Simulation summary

Compound; Symmetry; System; Method; Result
Cd2InAsO2; I4/mmm; -; MACE-MPA-0 (machine-learned potential); volume 18 Å³/atom
PbGeO2; P4/nmm; -; rev-vdW-DF2; mean electron mass 0.37 m_e
SrBa2SeO6; R-3; lattice parameters set to Ba2SrWO6 values; GGA-PBEsol; mean electron mass 0.47 m_e
CoFeCr2O6; R3; -; GGA-PBEsol; "lattice constant a 4.898 Å; lattice constant c 13.46 Å; density 5.607 g/cm³; mean distance to the nearest neighbour 1.917 Å; shortest distance from Co to its first shell of neighbours 1.945 Å; longest distance from Co to its first shell of neighbours 1.991 Å"